According to DFT-r2SCAN, Y2(SO4)3 in C2/c has a mean atoms-in-molecules (AIM) charge on Y of 2.40 e, a mean atoms-in-molecules (AIM) charge on S of 4.14 e and a mean atoms-in-molecules (AIM) charge on O of -1.43 e. According to DFT-r2SCAN, Ge1 La6 Zn1 in I4/mmm has a number of 5d electrons per lanthanum atom in filled states of 2.4, an occupied La 5d band centre relative to EF of -1.21 eV, a number of 4f electrons per lanthanum atom in filled states of 0.1, an occupied La 4f band centre relative to EF of -0.87 eV, a number of 3d electrons per zinc atom in filled states of 9.9 and an occupied Zn 3d band centre relative to EF of -7.34 eV. According to r2SCAN+rVV10, the 119Sn Mössbauer spectrum of Bi2 Sn6 Sr1 in C2/m has an average isomer shift relative to CaSnO3 or SnO2 of 2.48 mm/s. According to r2SCAN shifted to the HSE06 gap, Ac2 O2 S1 in P-3m1 has a direct absorption edge (α = 1 μm⁻¹) of 4.31 eV, a computed absorption onset energy minus bandgap of 0.19 eV, a direct absorption edge (α = 10 μm⁻¹) of 4.93 eV, an optical absorption coefficient for vertical transitions at a wavelength of 589 nm of 0.00 per μm and a η_max of an ideal 0.5 μm thick solar cell (direct transitions only) of 0.0 %.